Al diffusion in bulk fcc Ir by GGA-PBEsol (remark: the same calculation in r2SCAN missed its lab check) -> relative energy of substitutional Al, referenced to the most stable Al state there 0.00 eV, ΔE(Al_Ir–V_Ir) vs. the lowest-energy Al configuration there 1.85 eV
Al diffusion along the Σ19 (116)[1-10] symmetric tilt grain boundary in bcc Mo by RPBE (remark: the same calculation in r2SCAN missed its lab check) -> relative energy of substitutional Al, referenced to the most stable Al state there 0.00 eV, ΔE(Al_Mo–V_Mo) vs. the lowest-energy Al configuration there 0.75 eV, energy of the Al interstitial/interstitialcy relative to the lowest-energy Al configuration there 0.22 eV